Compound & Symmetry & System & lab value & Method & Remark & Result \\
\hline
AuBi & P63/mmc & (10-10) surface, 15.9 Å film & - & HSEsol & doubtful: it includes the strain energy of another functional's geometry & surface energy γ 0.54 J m⁻² \\
tetragonal Sc5RhAu4 & P4/mmm & (110) face, 9.4 Å film & - & GGA-PBEsol & - & surface energy γ 1.27 J m⁻² \\
Na4MgSi2Se6 & C2 & neutral Se-on-Na antisite (site 1 of 4), 26-atom cell, from the pure elements & - & HSE & doubtful: it includes the strain energy of another functional's geometry & E_form 3.97 eV \\
Sr2RuZnO6 & I4/m & - & - & PBEsol+DMFT & - & largest screened d-shell local moment in the paramagnetic phase 1.425 Bohr magnetons; largest instantaneous d-shell magnetic moment 2.100 Bohr magnetons \\
trigonal RuCoCu2Al6 & P3m1 & neutral v_Cu (next to 8 Al and 3 Co), 30-atom cell & - & r²SCAN & - & average outward displacement of the defect's nearest neighbors 0.009 angstrom; largest displacement magnitude among host-lattice atoms 0.144 angstrom \\
orthorhombic Ta3NbPd8 & Immm & - & - & DFT-LDA & doubtful: it includes the strain energy of another functional's geometry & E_mix (ref. TaPd2 and NbPd2, both I4/mmm) 0.309 meV per atom \\
monoclinic In2Al4AsPSb4 & Cm & - & - & r²SCAN & - & E_mix (ref. InAl2PSb2 and InAl2AsSb2, both P3m1) -0.347 meV per atom \\
ScAlGe & Cmcm & (010) surface, 9.8 Å film & - & HSE & doubtful: it includes the strain energy of another functional's geometry & surface energy γ 1.35 J m⁻² \\
calcite-type titanium borate & - & - & - & GGA-PBEsol & - & density of electronic states g(E) within roughly 0.4 eV on either side of the Fermi level 0.514 states/eV per atom; DOS spin polarization near EF 97.75 %; max. atomic spin moment ms 0.784 Bohr magnetons \\
wolframite-type scandium tantalate & - & - & - & G0W0+BSE & - & Eb (lowest direct exciton) 0.699 eV; energy of the first bright exciton 5.493 eV; threshold energy for strong absorption (10 per micrometer) 5.382 eV; reflectance at 589 nm 14.84 %; n(589 nm) 2.253 \\
rhombohedral TiNb2Ru4Al & R-3m & neutral Ti_Nb, 32-atom cell & - & HISS & - & density of electronic states g(E) within roughly 0.4 eV on either side of the Fermi level 0.210 states/eV per atom \\
tetragonal TiPt2Cu & P4/mmm & (110) face, 11.4 Å film & - & EAM (force field) & - & surface energy γ 1.92 J m⁻² \\
rhombohedral CdAl4As4Se & R3m & (11-20) face, 8.1 Å film & - & MACE-MPA-0 (machine-learned potential) & - & surface energy γ 0.53 J m⁻² \\
trigonal RbCdInCl6 & P312 & (11-20) face, 6.7 Å film & - & PET-OMAD-S+D3(BJ) (machine-learned potential) & - & surface energy γ 0.26 J m⁻² \\
rhombohedral iridium (Ir) & R-3m & (11-20) face, 10.8 Å film & Ir (Fm-3m): work function = 5.27 eV (thermionic) & GGA-PBEsol & - & workfunction 5.05 eV \\
tetragonal CaRh2GaSi & P4/nmm & - & - & MACE-MPA-0 (machine-learned potential) & - & elastic constant C44 37.03 GPa; Poisson's ratio (Hill) 0.352; longitudinal wave velocity of the polycrystalline aggregate 4.910 km/s; polycrystalline transverse sound velocity 2.345 km/s; Debye temperature derived from elastic moduli 302.3 K \\